rev-vdW-DF2 gives adsorbed Si₂Cl₆ on the Si-terminated (111) surface of C54-phase TiSi₂ at a preadsorbed Si coverage of 8.8 atoms nm⁻² (A = 1.36 nm²) a longest intra-adsorbate Cl-Si bond length of 2.06 Å and an intra-adsorbate Si–Si bond length of 2.38 Å.
DFT-HSE06 gives substitutional iron on the aluminum site in wurtzite aluminum nitride (charge +1, spin 2, about C3v symmetry, nucleus: Al with 4 N at 1.87 to 1.95 Å, 3.12 Å from the atom with the most spin, mean of 3 alike) (remark: the isotropic part lacks core polarization) a principal ²⁷Al hyperfine coupling of smallest magnitude of 4.07 MHz, a principal ²⁷Al hyperfine coupling of second-largest magnitude of 4.46 MHz and a largest-magnitude principal value of the ²⁷Al hyperfine tensor of 6.45 MHz.
r2SCAN+rVV10 predicts that the band of the Al-O stretch of O bonded to Al and Mo (the higher in wavenumber of 2 such; one mode per cell) at the reacting site after the step MoO2Cl2 → MoO2Cl* + Cl* on bare aluminum (111) substrate (simulation cell of 1.1 nm²) (remark: not checked against measurements; this method's intensities are noisy here, and weak ones by twofold or more; the product may have lower forms) has a surface-normal component of the infrared intensity per cell of 3.1 km/mol.
HSE06 on r2SCAN geometries gives an O atom (bonded to 2 In and 2 Zn; 3.70 Å from the defect) at an O vacancy (charge +2; the missing O was bonded to 1 In, 1 Ga and 2 Zn; nearest metals Ga at 2.0 Å, Zn at 2.1 Å, Zn at 2.5 Å, In at 2.7 Å and Ga at 3.5 Å) in non-crystalline In–Ga–Zn oxide with [In]:[Ga]:[Zn] = 1:3:2 (remark: such values missed their lab check; a learned potential made the glass; includes a lasting rearrangement of the glass) a ¹⁷O quadrupolar coupling constant C_Q of -2.12 MHz.
RPBE//rev-vdW-DF2 gives the surface reaction Ni(CH₂CHCH₂)₂(ads) → Ni(CH₂CHCH₂)(CH₂CHCH)(ads) + H(ads) on Ni/Si-terminated NiSi(111) initially covered with 5.2 Cl adatoms per nm² (A = 1.16 nm²) (remark: the layer rearranges into a higher form than its reference, and a lower one may exist; the barrier may be too high, as the path starts above the reactants' lowest state; the search may have missed a lower arrangement of the layer; the reactant is unbound in this method, so this means little) an E_TS − E_IS, with the adsorbed reactant as initial state of 1.30 eV.
r2SCAN-D4//ωB97X-D3(BJ) predicts that the gas-phase dissociative electron attachment e⁻ + ZrCl3(dmae) → ZrCl3⁻ + dmae (dmae: 2-dimethylaminoethoxo) (remark: not checked against measurements; a ground state's spin is unsure) has a thermodynamic energy threshold E_thr at 0 K of 3.92 eV.
optB86b-vdW on r2SCAN geometries gives vacancy-mediated migration of vanadium in trigonal ditantalum nitride (#162) (substitutional on the Ta site, paired with a Ta vacancy, chemical potentials limited by the elemental phases or spontaneous vacancy formation, competing compounds neglected) (remark: the same calculation in r2SCAN missed its lab check; diffusion in real samples may be far faster) an activation energy for diffusion including vacancy formation in the tantalum-rich limit of 5.94 eV and an activation energy for diffusion including vacancy formation in the nitrogen-rich limit of 4.40 eV.
LAK ΔSCF on r2SCAN geometries gives a Zn atom (neighbours O at 2.01, 2.06, 2.13 and 2.21 Å; H at 1.64 Å; nearest metal Ga at 2.86 Å; 1.64 Å from the defect) at an O vacancy with one H 2.9 Å away (charge -1; as H on metal; the missing O was bonded to 2 In, 1 Ga and 1 Zn; the metals nearest to the vacant site are Ga at 1.4 Å, In at 2.0 Å, In at 2.2 Å, Zn at 2.4 Å and Ga at 3.2 Å) in non-crystalline In–Ga–Zn oxide with [In]:[Ga]:[Zn] = 3:1:1 (remark: not checked against measurements; a learned potential made the glass; the structure isn't a minimum in HSE06; it may ionize in a larger cell; metals trap two of the electrons, and in HSE06 such forms are almost never as stable as charge +1; without the cell's charged background, about 0.2 eV higher per unit of positive charge) a XPS chemical shift ΔE_b of the Zn 2p level relative to its mean in the defect-free film of 0.00 eV.
transition-state theory with Eckart tunneling on PBE0-D3(BJ)//ωB97X-D3(BJ) predicts that the gas-phase reaction Mo(MeCp)(CO)(NO) + Si(OH)(CH3)(OSiH3)2 → MoH(OSi(CH3)(OSiH3)2)(MeCp)(CO)(NO) (second reactant: a molecular model of a silanol beside a methyl; surface modeled: a low-k organosilicate) (remark: not checked against measurements; overstated, as the saddle lies below the reactants) has a log₁₀[k_∞(100 °C)/(cm³ molec⁻¹ s⁻¹)] of -11.6, a log₁₀[k_∞(200 °C)/(cm³ molec⁻¹ s⁻¹)] of -12.9, a log₁₀[k_∞(300 °C)/(cm³ molec⁻¹ s⁻¹)] of -13.7 and a log₁₀[k_∞(400 °C)/(cm³ molec⁻¹ s⁻¹)] of -14.2.
DFT-r2SCAN gives S on N's site next to interstitial N in wurtzite GaN (P63mc) (in its lowest form at each charge) (remark: not checked against measurements) a relaxation volume of the defect with charge 0 of 20.8 Å^3, a biaxial strain coefficient of the formation energy, (001) plane, tensile strain positive, charge state q = 0 of -408 meV/%, a strain derivative of the defect formation energy for uniaxial stress along [100] (tensile strain positive), charge state 0, minimum over defect orientations of -181 meV/% and a strain derivative of the defect formation energy for uniaxial stress along [100] (tensile strain positive), charge state 0, maximum over defect orientations of -52 meV/%.
TASK predicts that Si-site La near the boundary between SiO₂ and polar-face 4H-SiC (4H-SiC(000-1)/SiO₂, C face, interface 2, 0.9 Å inside the SiC, site coordination 4 C) (remark: one site in one model; includes a wider rearrangement of the stack; not converged with the cell's size; its depth differs with its charge) has a U_eff (q = -2) of -3.56 eV.
r2SCAN+rVV10 predicts that 1L-GaS on polar 1L-CuGaP₂Se₆ (√3×√3/1×1 supercell, twist angle 30°, polar layer strained to match, its polarization pointing toward GaS, which is on its Cu side) (remark: not checked against measurements) has a CB offset of GaS measured from the polar layer's CB edge of 0.344 eV and an E_C of GaS relative to E_vac on the polar-layer side of the stack of -4.068 eV.
DFT-r2SCAN predicts that a Zn atom (bonded to 4 O; 3.33 Å from the defect) at an O vacancy with one H 3.6 Å away (charge -1; as H on metal; the missing O was bonded to 4 Zn; the metals nearest to the vacant site are Zn at 1.6 Å, In at 1.6 Å, Zn at 1.9 Å, Zn at 3.3 Å and Zn at 3.5 Å) in non-crystalline In–Ga–Zn oxide with [In]:[Ga]:[Zn] = 1:3:6 (remark: not checked against measurements; a learned potential made the glass; metals trap two of the electrons, and in HSE06 such forms are almost never as stable as charge +1; without the cell's charged background, about 0.2 eV higher per unit of positive charge; with the core hole its sign may differ) has an initial-state Zn 1s core-level shift (CLS) from the mean Zn binding energy in the defect-free film of 0.07 eV and an initial-state Zn 1s core-level binding energy shift relative to the same atom in the defect-free structure of 0.01 eV.
PBEsol ΔSCF on r2SCAN+rVV10 geometries predicts that an I atom (bonded to Ge of the surface) of reacted SiH2I2 (split into ClH2ISi (with Cl from the slab, with no bond to the surface) and I (on Ge)) on Cl-terminated Si₀.₅Ge₀.₅(100)-(2×1) (one Cl per dimer atom) (adsorption density 0.82 nm⁻²) (remark: not checked against measurements; one random arrangement of the alloy; other products may be lower) has an I 3d5/2 binding energy minus that of I bonded to Si in gaseous SiH₂I₂ of -1.74 eV.
HSE06-D3(BJ)//r2SCAN+rVV10 predicts that the reaction Hf* + 4 F* + 3 HBr(g) → Hf vacancy + HfFBr3(g) + 3 HF(g) at a top Hf atom (originally bonded to 6 F; already out on the surface, 6.3 Å from its lattice site) on fluorinated monoclinic HfO2(-111), with 18.3 F per nm² (in a rebuilt form of the surface, 1.31 nm² cell) (remark: r2SCAN+rVV10 missed its lab check on which materials etch; the surface has many rebuilt forms, and lower ones may exist; the surface is metastable, as it has a lower form) has an energy of the overall reaction per atom removed of 2.78 eV.
detailed balance with unit sticking on rev-vdW-DF2 gives ZrI3 adsorbed on Al-terminated D023-ZrAl3(110) (remark: this method missed its lab check on binding energies) a log₁₀ of the desorption rate coefficient in s⁻¹ at 200 °C of -18.1, a log₁₀ of the desorption rate coefficient in s⁻¹ at 300 °C of -11.9 and a log₁₀ of the desorption rate coefficient in s⁻¹ at 400 °C of -7.6.